At the HSE06 level, a Cu dopant on a Ge site in rutile germanium dioxide in P42/mnm (charge -1, spin 1, about D2h symmetry, nucleus: O with 2 Ge at 1.84 Å and 1 Cu at 1.96 Å, 1.96 Å from the atom with the most spin, mean of 2 alike) shows a ¹⁷O principal hyperfine coupling constant (smallest in magnitude) of -32.4 MHz, a ¹⁷O HFC principal value Aii (second largest in magnitude) of -32.9 MHz, a largest-magnitude principal value of the ¹⁷O hyperfine tensor of -62.7 MHz and an A_iso^core(¹⁷O) of 7.31 MHz.
At the r2SCAN level, polar orthorhombic (Pca21) ZrO2 with Mn on 6.25% of the cation sites and compensating vacancies on 3.12% of the O sites (stress-free, one quasi-random Zr30Mn2O62 cell) (remark: not checked against measurements) shows an a-axis lattice parameter of 5.275 Å, a unit-cell edge b of 5.067 Å and a lattice parameter c of 5.123 Å.
At the RPBE-D3//r²SCAN+rVV10 level, iPrOH adsorbed on Ge(100)-(2×1), with one H on each dimer atom (associative (non-dissociative) adsorption at 0.78 nm⁻²) (remark: not checked against measurements) shows an adsorption energy E_ads (negative = exothermic) of -0.31 eV.
At the r²SCAN ΔSCF on r²SCAN+rVV10 geometries level, a C atom (in C4H13MoN2; bonded to 3 H and N; 1.8 Å above the adsorbate-free surface's top heavy atom; one of 2 alike) of the adsorbed product of the step O-Mo(NMe2)3* → O-MoH(NMe2)2* + MeN=CH2 (earlier: Mo(NMe2)4 binds at O-H and loses NMe2 as HNMe2) on SiO2(101) (α-cristobalite, single SiOH: 4.9 nm⁻²) (adsorption density 0.61 nm⁻²) (remark: not checked against measurements; not fully relaxed in its magnetic state; the product may have lower forms) shows a core-level C 1s binding-energy shift (relative to C bonded to 3 H and N in gaseous Mo(NMe2)4) of 0.23 eV, an initial-state part of the C 1s shift (relative to C bonded to 3 H and N in gaseous Mo(NMe2)4) of 0.74 eV and a final-state (screening) part of the C 1s shift (relative to C bonded to 3 H and N in gaseous Mo(NMe2)4) of -0.51 eV.
At the rev-vdW-DF2 level, adsorbed CHCO on Rh(111) with preadsorbed O at 6.0 atoms/nm² (surface cell area 1.01 nm²) shows a minimum adsorbate–surface C–Rh distance of 2.01 Å, a length of the C–H bond in the adsorbed state of 1.10 Å, a C–C bond length in the adsorbate of 1.45 Å and a length of the C–O bond in the adsorbed state of 1.20 Å.
According to CCSD(T)//ωB97X-D3(BJ), the gas-phase dissociative electron attachment e⁻ + Rh(C4H6) → Rh⁻ + 1,3-C4H6 (ligand: butadiene) (remark: not checked against measurements; some of this molecule's thresholds have a large triples correction; an atom's spin-orbit lowering may be too small) has a thermochemical threshold at 0 K of 1.02 eV.
At the ωB97M(2)//PBE0-D3(BJ) level, the gas-phase reaction P(NiPr2)3 → P(NiPr2)2 + NiPr2 (remark: not checked against measurements) shows an enthalpy of bond dissociation at 298 K of 248.3 kJ/mol.
According to ωB97M-V/SMD//B3LYP-D4, H3PO4-mediated Si–N bond cleavage in the Si(NH2)3-NHSi(NH2)3 cluster model of SiN_x in water (associative attack at 1 molar etchant, with 3 more water molecules included explicitly) (remark: this method missed its lab check) has a ΔEel(separated reactants → product complex) of -203.8 kJ/mol.
At the HSE06 ΔSCF on r²SCAN geometries level, an In atom (with a share of the trapped electrons; neighbours O at 2.11, 2.21, 2.31 and 2.52 Å; nearest metal Ga at 2.56 Å; 3.98 Å from the defect) at interstitial H (charge -1; as a hydroxyl; nearest metals Ga at 2.5 Å, In at 2.7 Å, Ga at 2.8 Å, In at 3.0 Å and Zn at 3.1 Å) in amorphous 1:1:2 indium-gallium-zinc oxide (remark: not checked against measurements; a learned potential made the glass; the structure isn't a minimum in HSE06; metals trap two of the electrons, and in HSE06 such forms are almost never as stable as charge +1; includes a lasting rearrangement of the glass; without the cell's charged background, about 0.2 eV higher per unit of positive charge) shows an In 3d core-level binding energy shift relative to the In average in the defect-free film of 0.01 eV.
At the RPBE on rescaled rev-vdW-DF2 geometries level, As-substituted Al3Ti(110) (Al-terminated, one Al → As, site depth 4.0 Å) (remark: the same calculation in rev-vdW-DF2 missed its lab check on pure metals) shows a ΔE_sub (As from AsH3(g) − 3/2 H2(g), Al to Al(s)) of -0.63 eV.
According to HSE06 ΔSCF on r²SCAN geometries, a native O interstitial in alpha-alumina in R-3c (charge -2, atom: Al with 6 O at 1.78 to 2.09 Å, 3.9 Å from the defect) (remark: such values missed their lab check, which had only other elements) has an Al 2p binding energy shift with respect to the pristine bulk of -0.91 eV.
According to RPBE//rev-vdW-DF2, the reaction CH3CHCHC(CH3)O* → CH3CCHC(CH3)O* + H* on Al-terminated RuAl(100) (remark: not checked against measurements) has an energy of reaction with all species adsorbed separately of 0.91 eV.